We ran r2SCAN on r2SCAN+rVV10 geometries on a C atom (bonded to 3 H and Si; one of 3 alike) of intact adsorbed trimethyl(pyrrolidino)silane on amorphous HfO$_2$ surface at a coverage of 6.7 OH per nm² (surface coverage 0.84 nm⁻²) (remark: one small patch, and a learned potential made the glass) and found that its Bader charge of C (ground state) is -0.74 e, its Bader charge of C (with the core hole, counting its charge) is -1.39 e, its adsorbate's gain of Bader electrons with the core hole (which overstates the charge transfer) is 0.08 and its range of the initial-state C 1s shifts over the like atoms (highest less lowest) is 0.36 eV.
We ran r2SCAN on r2SCAN+rVV10 geometries on a C atom (in C4H9S; bonded to 2 H, C and S) of reacted BuSH (split into C4H9S (on W) and H (on W)) on bare W(110) (coverage 0.88 per nm²) (remark: other products may be lower) and found that its Bader charge of C (ground state) is -0.10 e, its Bader charge of C (with the core hole, counting its charge) is -1.07 e and its adsorbate's gain of Bader electrons with the core hole (which overstates the charge transfer) is 0.75.
When a C atom (bonded to 3 H and C) of intact adsorbed butanal on uncovered (110) face of molybdenum (surface coverage 0.89 nm⁻²) is calculated with r2SCAN on r2SCAN+rVV10 geometries (remark: the hole is probably overscreened in this small cell), the Bader charge of C (with the core hole, counting its charge) is -1.11 e and the adsorbate's gain of Bader electrons with the core hole (which overstates the charge transfer) is 0.40.
When a C atom (bonded to 3 H and Pt; one of 3 alike) of intact adsorbed Pt(MeCp)Me3 on bare TiN(100) (coverage 0.86 per nm²) is calculated with r2SCAN on r2SCAN+rVV10 geometries (remark: partly dissociated, with a bond stretched by over 18%), the Bader charge of C (ground state) is -0.16 e, the Bader charge of C (with the core hole, counting its charge) is -1.04 e, the adsorbate's gain of Bader electrons with the core hole (which overstates the charge transfer) is 0.46 and the range of the initial-state C 1s shifts over the like atoms (highest less lowest) is 0.46 eV.
We ran r2SCAN on r2SCAN+rVV10 geometries on a C atom (in C2H6AlO3; bonded to 3 H and Al) of the adsorbed product of the step O-AlMe2* + O3 → O-AlMe(OOOMe)* (earlier: AlMe3 monomer binds at O-H and loses Me as CH4) on hydroxylated α-Al2O3(0001), with 15.3 bridging OH per nm² (coverage 0.73 per nm²) (remark: the product may have lower forms) and found that its Bader charge of C (ground state) is -0.67 e, its Bader charge of C (with the core hole, counting its charge) is -1.33 e and its adsorbate's gain of Bader electrons with the core hole (which overstates the charge transfer) is 0.10.
When a surface C atom (bonded to 3 H, and to N of the adsorbate; 1.6 Å below the adsorbate-free surface's top heavy atom) beside reacted NF3 (split into CH3F2N (with CH3 from the slab, with no bond to the surface) and F (on Si)) on TMS-functionalized α-cristobalite SiO$_2$(101) with 2.4 O-TMS and 2.4 OH per nm² (surface coverage 0.61 nm⁻²) is calculated with r2SCAN on r2SCAN+rVV10 geometries (remark: one of several forms of this termination; other products may be lower), the Bader charge of C (ground state) is 0.27 e and the Bader charge of C (with the core hole, counting its charge) is -0.80 e.
We ran r2SCAN on r2SCAN+rVV10 geometries on a surface C atom (bonded to 3 H and Si; level with the surface's top heavy atom; one of 9 alike) of (111) face of silicon in which each topmost atom carries one CH$_3$ and found that its Bader charge of C (ground state) is -0.75 e and its Bader charge of C (with the core hole, counting its charge) is -1.38 e.
When a C atom (in C5H4; bonded to 2 C, and to 3 Ru of the surface) of the adsorbed product of the step C5H5* → C5H4* + H* (earlier: Cp is adsorbed alone) on uncovered (0001) face of ruthenium (surface coverage 0.99 nm⁻²) is calculated with r2SCAN on r2SCAN+rVV10 geometries (remark: the product may have lower forms), the Bader charge of C (ground state) is -0.28 e, the Bader charge of C (with the core hole, counting its charge) is -1.01 e and the adsorbate's gain of Bader electrons with the core hole (which overstates the charge transfer) is 0.98.
When a C atom (in C6H18N3Si; bonded to 3 H and N; one of 6 alike) of reacted SiH(NMe2)3 (split into C6H18N3Si (on Al and Ni) and H (on Ni)) on clean (110)-oriented NiAl surface (surface coverage 1.08 nm⁻²) is calculated with r2SCAN on r2SCAN+rVV10 geometries (remark: other products may be lower; the hole is probably overscreened in this small cell), the Bader charge of C (with the core hole, counting its charge) is -0.81 e and the adsorbate's gain of Bader electrons with the core hole (which overstates the charge transfer) is 0.53.
We ran r2SCAN on r2SCAN+rVV10 geometries on a C atom (bonded to 3 H and O; C-O 1.40 Å) of intact adsorbed Ti(OMe)4 on clean (110)-oriented RuAl surface (surface coverage 1.00 nm⁻²) and found that its Bader charge of C (ground state) is 0.53 e, its Bader charge of C (with the core hole, counting its charge) is -0.55 e and its adsorbate's gain of Bader electrons with the core hole (which overstates the charge transfer) is 0.52.
When a C atom (bonded to 2 H and C, and to Ga of the surface) of intact adsorbed (3-dimethylaminopropyl)dimethylindium on clean amorphous InGaZnO$_4$ surface (surface coverage 0.86 nm⁻²) is calculated with r2SCAN on r2SCAN+rVV10 geometries (remark: one small patch, and a learned potential made the glass; partly dissociated, with a bond stretched by over 18%; at best metastable, as a reacted form is lower), the Bader charge of C (ground state) is -0.31 e, the Bader charge of C (with the core hole, counting its charge) is -1.16 e and the adsorbate's gain of Bader electrons with the core hole (which overstates the charge transfer) is 0.33.
When a C atom (bonded to 3 H and C) of intact adsorbed acetic acid on bare Rh(111) (coverage 1.01 per nm²) is calculated with r2SCAN on r2SCAN+rVV10 geometries, the Bader charge of C (ground state) is 0.07 e.